Computed values

Calculations on orthorhombic BaSrZr₂O₆ in Cmmm with DFT-LDA (remark: doubtful: it includes the strain energy of another functional's geometry) yield a ΔE (vs. Fm-3m phase) of -8.21 meV/atom.

With TPSS, we obtain for Pb2ZrNbO6 in P4mm (remark: doubtful: it includes the strain energy of another functional's geometry) a ΔE (vs. Fm-3m phase) of -10.60 meV/atom.

With GFN1-xTB (tight binding), we obtain for ZrS2 in P63/mmc (remark: doubtful: it relaxed to a cell whose proportions differ from the given one's by over 8%) a ΔE (vs. Fm-3m phase) of 196.5 meV/atom.

Calculations on orthorhombic Na₂S (sodium monosulfide) in Pnma with PBEsol+D3(BJ) yield a ΔE (vs. Fm-3m phase) of 6.73 meV/atom.